Calculated properties

compound & system & method & remark & result \\
\hline
a-InGaZnO4 cooled at a rate of 3 × 10¹² K/s & O atom (neighbours Ga at 1.81 Å (which has 4 O), Ga at 1.84 Å (4 O), Zn at 1.92 Å (4 O)), defect-free, quenched sample 4 & LAK ΔSCF on r2SCAN geometries & not checked against measurements; a learned potential made the glass & core-level O 1s binding-energy shift (relative to its element's mean in the defect-free film) 0.11 eV \\
amorphous oxide with a metal composition of In:Ga:Zn = 2:1:1 & O atom (neighbours Ga at 1.80 Å (which has 4 O), In at 2.05 Å (6 O), In at 2.16 Å (6 O); 2.2 Å from the defect) at an O vacancy (charge +2; the missing O was bonded to 1 In and 2 Ga; nearest metals Ga at 2.3 Å, In at 2.5 Å, Ga at 2.6 Å, In at 3.1 Å and In at 3.6 Å) & r2SCAN ΔSCF & not checked against measurements; a learned potential made the glass; without the cell's charged background, about 0.2 eV higher per unit of positive charge & core-level O 1s binding-energy shift (relative to its element's mean in the defect-free film) -0.15 eV \\
amorphous HfO2 on amorphous Al2O3 & O atom (bonded to 2 Al at 1.75 to 1.77 Å with an angle of 110°; 4.8 Å into the amorphous Al2O3 from the interface) in a stack & PBEsol ΔSCF on HSE06 geometries & atoms' shifts narrowly missed their lab check; one small model of the interface; the band offset between the layers probably has the wrong sign & core-level O 1s binding-energy shift (relative to the mean line inside the amorphous HfO2) 0.34 eV; initial-state part of the O 1s shift (relative to the mean line inside the amorphous HfO2) -0.49 eV; final-state (screening) part of the O 1s shift (relative to the mean line inside the amorphous HfO2) 0.83 eV \\
amorphous oxide with a metal composition of In:Ga:Zn = 3:1:2 & O atom (neighbours Zn at 1.95 Å (which has 4 O), Zn at 2.14 Å (4 O), In at 2.16 Å (5 O), In at 2.25 Å (5 O); 2.63 Å from the defect) at an O vacancy (charge 0; the missing O was bonded to 1 In and 3 Zn; nearest metals In at 1.7 Å, Zn at 2.0 Å, Zn at 2.3 Å, Zn at 2.5 Å and Zn at 3.4 Å) & HSE06 ΔSCF on r2SCAN geometries & not checked against measurements; a learned potential made the glass; it may ionize in a larger cell & core-level O 1s binding-energy shift (relative to its element's mean in the defect-free film) -0.21 eV \\
(001)-oriented monoclinic HfO2 on amorphous SiO2 & O atom (bonded to 3 Si at 1.77 to 1.81 Å; 4.0 Å from the defect's centre; 4.0 Å into the amorphous SiO2 from the interface) at an O vacancy (charge +2; 3.5 Å into the amorphous SiO2 from the interface) in a stack & HSE06 ΔSCF & atoms' shifts narrowly missed their lab check; one small model of the interface; includes a wider rearrangement of the stack; atoms move off their sites; not converged with the cell's size & core-level O 1s binding-energy shift (relative to the same atom without the defect) 2.48 eV \\
amorphous oxide of Ga and Zn in the atomic ratio 5:1 & O atom (neighbours Ga at 1.84 Å (which has 4 O), Ga at 1.87 Å (4 O), Ga at 1.93 Å (5 O)), defect-free, quenched sample 2 & LAK ΔSCF on r2SCAN geometries & not checked against measurements; a learned potential made the glass & core-level O 1s binding-energy shift (relative to its element's mean in the defect-free film) 0.10 eV \\
amorphous oxide of In and Zn in the atomic ratio 1:1 & O atom (neighbours Zn at 1.93 Å (which has 4 O), In at 2.08 Å (5 O), Zn at 2.12 Å (4 O), In at 2.24 Å (6 O); 2.93 Å from the defect) at an O vacancy (charge +2; the missing O was bonded to 1 In and 3 Zn; nearest metals Zn at 2.3 Å, Zn at 2.3 Å, Zn at 2.5 Å, In at 2.5 Å and Zn at 3.0 Å) & LAK ΔSCF on r2SCAN geometries & not checked against measurements; a learned potential made the glass; without the cell's charged background, about 0.2 eV higher per unit of positive charge & core-level O 1s binding-energy shift (relative to its element's mean in the defect-free film) 0.14 eV \\
Hf0.5Zr0.5O2 (orthorhombic, (100) orientation) on Al2O3 (amorphous) & O atom (bonded to 2 Hf at 2.08 to 2.22 Å and 2 Zr at 2.10 to 2.44 Å; 2.8 Å into the orthorhombic Hf0.5Zr0.5O2 from the interface) in a stack & r2SCAN ΔSCF on HSE06 geometries & atoms' shifts narrowly missed their lab check; one small model of the interface; the alloy is an ordered stand-in & core-level O 1s binding-energy shift (relative to the mean line inside the orthorhombic Hf0.5Zr0.5O2) 0.03 eV \\
Hf0.5Zr0.5O2/SiO2 on Si(001) & O atom (bonded to 2 Si at 1.60 to 1.64 Å with an angle of 140°; 3.5 Å from the defect's centre; 0.8 Å into the amorphous SiO2 from the Si/SiO2 interface at the channel's lower face) at a Si dangling bond (backed by three Si) (charge 0; spin moment 1 μB; 0.7 Å into the Si from the Si/SiO2 interface at the channel's lower face) in a stack & r2SCAN ΔSCF on HSE06 geometries & atoms' shifts narrowly missed their lab check; one small model of the interface; the mean of any spin-split line & core-level O 1s binding-energy shift (relative to the mean line inside the amorphous SiO2 on the channel's upper face without the defect) -0.80 eV \\
amorphous oxide of In and Zn in the atomic ratio 1:3 & O atom (neighbours Zn at 1.94 Å (which has 5 O), Zn at 1.99 Å (4 O), Zn at 2.00 Å (4 O), Zn at 2.01 Å (4 O)), defect-free, quenched sample 3 & LAK ΔSCF on r2SCAN geometries & not checked against measurements; a learned potential made the glass & core-level O 1s binding-energy shift (relative to its element's mean in the defect-free film) 0.39 eV \\
diamond (carbon) & substitutional oxygen impurity (OC), charge +2, atom: O with 4 C at 1.67 Å, part of the defect & r2SCAN ΔSCF & such values missed their lab check; less sure, as charge may have moved towards the hole & core-level O 1s binding-energy shift (relative to interstitial O at charge 0) 4.40 eV; final-state (screening) part of the O 1s shift (relative to interstitial O at charge 0) -2.32 eV \\
SiO2 on the polar planes of SiC (4H polytype) & O atom (bonded to 2 Si at 1.62 to 1.63 Å with an angle of 145°; 3.5 Å from the defect's centre; 3.8 Å into the amorphous SiO2 from the interface at the Si face (0001) of 4H-SiC) at a Si dangling bond (backed by three O) (charge -1; 4.7 Å into the amorphous SiO2 from the interface at the Si face (0001) of 4H-SiC) in a stack & HSE06 ΔSCF & atoms' shifts narrowly missed their lab check; one small model of the interface & core-level O 1s binding-energy shift (relative to the same atom without the defect) -0.96 eV \\